Q: What does HSE06 + spin-orbit coupling give for holes in BiSc3S6 [P21/m]?
A: The Seebeck coefficient at 600 K (doping 1e+18 per cm³) is 614 μV/K, the Seebeck coefficient at 600 K (doping 1e+19 per cm³) is 416 μV/K, the Seebeck coefficient at 600 K (doping 1e+20 per cm³) is 224 μV/K and the Seebeck coefficient at 600 K (doping 1e+21 per cm³) is 74 μV/K.